DFT results

According to DFT (LDA), NiCo₂Fe (space group P4/mmm, No. 123) has a largest spin moment on one atom of 2.392 μB. At the PBE+U level, VFe₂O₅ (space group Cmcm, No. 63) shows a largest spin moment on one atom of 4.290 μB.